crystal	case	theory	remark	bond dissociation energy at 0 K [eV]
gas-phase dissociation Ge(NH2)(dmamp) → Ge(dmamp) + NH2	dmamp: 1-dimethylamino-2-methyl-2-propoxo	PBE0-D3(BJ)//ωB97X-D3(BJ)	not checked against measurements	3.37
gas-phase dissociation NiMe2(cod) → NiMe(cod) + CH3	cod: 1,5-cyclooctadiene	B2GP-PLYP-D3(BJ)//ωB97X-D3(BJ)	not checked against measurements; spin-contaminated	2.41
the gas-phase dissociation ScH(NEtMe)2 → Sc(NEtMe)2 + H	-	ωB97M-V//ωB97X-D3(BJ)	not checked against measurements	3.24
the gas-phase dissociation RuH(hfac)(CO)2 → RuH(CO)2 + hfac	hfac: hexafluoroacetylacetonato	B2GP-PLYP-D3(BJ)//ωB97X-D3(BJ)	not checked against measurements	5.15
gas-phase dissociation Mg(EtCp)(OH) → Mg(OH) + EtCp	-	ωB97M-V//ωB97X-D3(BJ)	not checked against measurements	3.49
gas-phase dissociation Zr(vinyl)(NMe2)3 → Zr(NMe2)3 + C2H3	-	ωB97M-V//ωB97X-D3(BJ)	not checked against measurements	3.61
gas-phase dissociation Zr(OMe)4(OMe2) → Zr(OMe)3(OMe2) + OCH3	-	B2GP-PLYP-D3(BJ)//ωB97X-D3(BJ)	not checked against measurements	4.93
gas-phase dissociation CrO2(OH)(OiPr) → CrO2(OH) + OiPr	-	PBE0-D3(BJ)//ωB97X-D3(BJ)	not checked against measurements; the double hybrid and the other functionals disagree	2.97
gas-phase dissociation PdCpH → PdCp + H	-	ωB97M-V//ωB97X-D3(BJ)	not checked against measurements; a structure keeps a stray imaginary mode	2.33
the gas-phase dissociation YCp2H → YCp2 + H	-	ωB97M-V//ωB97X-D3(BJ)	not checked against measurements	3.28
gas-phase dissociation Sb(SiMe3)Cl2 → Sb(SiMe3)Cl + Cl	-	CCSD(T)//ωB97X-D3(BJ)	not checked against measurements	3.32
gas-phase dissociation ZrCl3(dmae) → ZrCl3 + dmae	dmae: 2-dimethylaminoethoxo	B2GP-PLYP-D3(BJ)//ωB97X-D3(BJ)	not checked against measurements	5.88
gas-phase dissociation WHEt5 → WEt5 + H	-	r2SCAN-D4//ωB97X-D3(BJ)	not checked against measurements	2.15
gas-phase dissociation Cr(CO)5(SMe2) → Cr(CO)5 + Me2S	-	PBE0-D3(BJ)//ωB97X-D3(BJ)	not checked against measurements	1.47
gas-phase dissociation La(NH2)(OEt)2 → La(OEt)2 + NH2	-	B2GP-PLYP-D3(BJ)//ωB97X-D3(BJ)	not checked against measurements	3.79
the gas-phase dissociation S(OtBu)2 → S(OtBu) + OtBu	-	B2GP-PLYP-D3(BJ)//ωB97X-D3(BJ)	not checked against measurements	2.74
gas-phase dissociation Ti(NCO)(NMe2)3 → Ti(NMe2)3 + NCO	-	B2GP-PLYP-D3(BJ)//ωB97X-D3(BJ)	not checked against measurements	5.33
the gas-phase dissociation GaMe2(hmds) → GaMe(hmds) + CH3	hmds: bis(trimethylsilyl)amido	r2SCAN-D4//ωB97X-D3(BJ)	not checked against measurements	2.95
the gas-phase dissociation LaCp2(SiH3) → LaCp(SiH3) + Cp	-	ωB97M-V//ωB97X-D3(BJ)	not checked against measurements	4.55
the gas-phase dissociation SbMe2(OSiMe3) → SbMe(OSiMe3) + CH3	-	r2SCAN-D4//ωB97X-D3(BJ)	not checked against measurements	2.31
gas-phase dissociation GaMe3(py) → GaMe2(py) + CH3	py: pyridine	r2SCAN-D4//ωB97X-D3(BJ)	not checked against measurements	2.73
gas-phase dissociation BPhCl2 → BPhCl + Cl	-	r2SCAN-D4//ωB97X-D3(BJ)	not checked against measurements	5.10
gas-phase dissociation SbCl3(SMe2) → SbCl3 + Me2S	-	PBE0-D3(BJ)//ωB97X-D3(BJ)	not checked against measurements	0.48
gas-phase dissociation CoCp(CO)(OH2) → Co(CO)(OH2) + Cp	-	r2SCAN-D4//ωB97X-D3(BJ)	not checked against measurements; a ground state's spin is unsure	2.94